HgGa₄As₄S (Cm, monoclinic)
functional: the study of doping limits (r2SCAN, against HSE06's band edges)
Fermi-level limit for hole doping, measured upward from the top of the valence band: 0.30 eV
n-type doping limit below the CBM: 0.09 eV
doping limit (lesser of n-type and p-type): 0.09 eV

Ag₁₆InB₁₅Se₃₂ (I4̄, tetragonal)
functional: r2SCANh
mass density: 6.03 g cm⁻³
decomposition energy (negative if stable): 55 meV per atom

Re₂RhPt₈ (C2/m, monoclinic), Oᵢ
functional: DFT (r2SCAN)
E_bind (single O interstitial): -1.23 eV
partial atomic volume of a single added O atom: 12.3 Å^3
net cell magnetic moment change ΔM for one added O atom: 0.00 μB

Pb₂₃CrSn₈Te₃₂ (Cm, monoclinic)
functional: r2SCAN+rVV10
mass density: 7.66 g cm⁻³
decomposition energy (negative if stable): 18 meV per atom
cohesion energy: 3.28 eV per atom
density of states at the Fermi level: 0.06 per eV per atom

Rh₂Pd₁₃ (P1̄, triclinic)
functional: DFT (PBEsol)
bulk modulus K: 208 GPa

Ta3O6N (Cm)
functional: hybrid DFT (HSE06)
average volume per atom: 13.7 Å^3/atom

La6Ir3Pt (R3)
functional: DFT (r2SCAN)
mass density: 9.85 g cm⁻³
decomposition energy (negative if stable): 19 meV per atom
cohesion energy: 5.88 eV per atom
density of states at the Fermi level: 0.84 per eV per atom

CaNd₅Mg₃ (P6₃/mcm, hexagonal), (112̄2) surface
functional: DFT (r2SCAN)
E_vac − E_F: 3.10 eV

Ta₄CN₃ (Pm3̄m, cubic)
functional: DFT (r2SCAN)
shear modulus: 158 GPa
Young's modulus (Y): 412 GPa

MgCd₂ZnTe₄ (I4̄, tetragonal)
functional: hybrid DFT (HSE06)
theoretical minimum direct band gap: 2.14 eV
theoretical E_gap with SO coupling: 1.85 eV

MgNi₂ (Fd3̄m, cubic)
functional: r2SCAN+rVV10
bulk modulus K: 142 GPa

CoZn₃ (P6₃/mmc, hexagonal), without spin polarization
functional: DFT (r2SCAN)
formation energy per atom: 0.02 eV per atom

CePtSi2 (Cmcm), (131) surface
functional: DFT (r2SCAN)
E_vac − E_F: 3.89 eV

Sr₂NiTaO₆ (I4/m, tetragonal)
functional: DFT (r2SCAN)
net magnetic moment μ: 0.10 Bohr magnetons per atom

Sr24Hf5SiO36 (P-3)
functional: DFT (r2SCAN)
net magnetic moment μ: 0.00 Bohr magnetons per atom

Ba₂TeBr₂ (P3̄m1, trigonal)
functional: DD-RSH-CAM with spin-orbit coupling
theoretical E_g^dir − E_g (DD-RSH-CAM): 0.28 eV